orthorhombic BaWNF5 (#31) was studied in HSE06, where its calculated least direct gap equals 5.08 eV, its calculated band gap with spin-orbit coupling equals 5.00 eV, its density equals 5.87 g/cm³ and its energy above competing phases equals 39 meV/atom.
Within r2SCAN, monoclinic SnGeTe2 (#10) is found to have a volume of 33.0 Å³/atom.
Within r2SCAN, trigonal magnesium zinc nitride Mg19Zn8N18 (#157) is found to have a volume of 12.2 Å³/atom.
orthorhombic CdGaAsS (#29) was studied in r2SCAN+rVV10, where its bulk modulus equals 67 GPa.
Within r2SCAN+rVV10, orthorhombic GaO(NO3) (#29) is found to have an energy of formation of -0.97 eV/atom.
Within Meep, on r2SCAN, tetragonal barium rhenium silicide BaRe4Si4 (#87) is found to have a contrast of the mask's dense lines of 95.1 % and a mask's difference in best focus between two pitches of 6.3 nm.
LiHf4TiCo5Sb4Te2 (P3m1) was studied in r2SCAN, where its bulk modulus equals 90 GPa.
Within r2SCAN, hexagonal MgSi2C2 (#187) is found to have an energy of formation of -0.07 eV/atom.
Within PBEsol, Ca2MgB2N4 (I-42d) is found to have a bulk modulus of 86 GPa.
tetragonal indium gallium telluride InGaTe5 (#82) was studied in an independent-particle absorption spectrum (r2SCAN+rVV10, shifted to HSE06's gap), where its photon energy at which absorption reaches 1 per μm equals 1.59 eV, its long-wave birefringence by independent particles equals 0.722, its spread of the onset of absorption between polarisations equals 0.37 eV, its long-wave refractive index by independent particles equals 3.59, its electronic permittivity by independent particles equals 12.91 and its limiting solar efficiency of a film 50 nm thick equals 17.7 %.
Within PBEsol, tetragonal lithium palladium hydride Li2Pd2H5 (#123) is found to have a density of 5.10 g/cm³, an energy above competing phases of 16 meV/atom and a states at Fermi level of 0.11 per eV per atom.
antifluorite magnesium stannide (#225) was studied in r2SCAN, where its density equals 3.60 g/cm³, its energy above competing phases equals -65 meV/atom and its cohesive energy equals 2.49 eV/atom. When it is measured, the density is 3.53 g/cm³ (antifluorite).
tetragonal strontium platinum gold boride SrPt2AuB (#99) was studied in r2SCAN, where its phonon-limited resistivity at 300 K equals 9.4 μΩ cm.
NaPbMgInSe4 (P2/m) was studied in r2SCAN, where its net moment equals 0.00 μB/atom.
half-Heusler LuPtBi was studied in r2SCAN+rVV10, with independent particles, where its film's extinction coefficient k at 193 nm equals 2.69, its film's refractive index n at 193 nm equals 1.97 and its thickness for an optical density of 3 at 193 nm equals 39 nm.
Within phonons alone in r2SCAN, at 300 K, hexagonal magnesium vanadium boride MgV2B6 (#191) (spin-orbit: if heavy) is found to have a phonon-limited resistivity at 300 K in r2SCAN, with any correction for spin-orbit coupling of 19.56 μΩ cm and a mean free path of electrons at 300 K in r2SCAN, with any correction for spin-orbit coupling of 6.6 nm.